Computed values

At the HSE06 hybrid DFT level, the H–F complex ($\mathrm{H_{i}}$–$\mathrm{F_{O}}$) in zircon (ZrSiO$_{4}$) (lowest-energy structure taken separately for each charge) (remark: the pair may not be bound; not checked against measurements) shows a change in formation energy at a hydrostatic volume change of -1.5% (charge +2, Fermi level at the valence band top) of 93 meV, a change in formation energy at a hydrostatic volume change of +1.5% (charge +2, Fermi level at the valence band top) of -94 meV, a change in formation energy at -2% biaxial strain in the (001) plane (charge +2, Fermi level at the valence band top) of 140 meV, a change in formation energy at +2% biaxial strain in the (001) plane (charge +2, Fermi level at the valence band top) of -126 meV, a change in formation energy at -1% strain under uniaxial stress along [100] in the most favourable orientation (charge +2, Fermi level at the valence band top) of -46 meV and a change in formation energy at +1% strain under uniaxial stress along [100] in the most favourable orientation (charge +2, Fermi level at the valence band top) of -116 meV. At the RPBE//rev-vdW-DF2 level, Ni(iPr-dad)2 adsorbed on Al/Ni-terminated NiAl(110) precovered with 12.2 Al per nm² (1.64 nm² cell, iPr-dad: 1,4-diisopropyl-1,4-diazabutadiene) (remark: the same calculation in rev-vdW-DF2 missed its lab check on clean surfaces; it binds differently on the clean surface) shows a change in adsorption energy from the clean surface (positive if weaker) of -0.03 eV. According to optB86b-vdW, 5L WS$_{2}$ (AbA BcB AbA CaC AcA) (atomic planes listed from the bottom, A/B/C for anions and a/b/c for cations) (remark: not checked against measurements) has a mean electrostatic potential at layer 2's atoms minus layer 1's (from the bottom) of -48.7 mV, a mean electrostatic potential at layer 3's atoms minus layer 2's (from the bottom) of 56.8 mV, a mean electrostatic potential at layer 4's atoms minus layer 3's (from the bottom) of 56.9 mV and a mean electrostatic potential at layer 5's atoms minus layer 4's (from the bottom) of -7.4 mV. According to HSE06 (partly with r²SCAN force constants) + T-matrix and Boltzmann transport, a Hf-on-Ga substitution (HfGa) in α-gallia (charge state +1, free-carrier scattering neglected, defect concentration 1 × 10²⁰ cm⁻³, directionally averaged) (remark: the same calculation in r2SCAN missed its lab check on dopants that give free carriers; the defect's scattering is probably a little low) has a lattice thermal conductivity at 300 K (with only the defect's force-constant change) of 14.1 W/(m K).